First-principles data

Within PBEsol on HSE06 geometries, a complex of Si-site B and O-site N (B(Si)–N(O)) in alpha-quartz SiO₂ in P3₂21 (charge +1, spin 1/2, about C1 symmetry, nucleus: O with 1 N at 1.33 Å and 1 Si at 1.75 Å, 1.33 Å from the atom with the most spin) is found to have an isotropic ¹⁷O hyperfine coupling a of -20.2 MHz, an axial ¹⁷O hyperfine coupling b (A∥ = a + 2b) of -48.2 MHz, a quadrupole coupling eQVzz/h of ¹⁷O of -12.1 MHz and a net spin on the atom (in its Voronoi cell) of 0.276 electrons.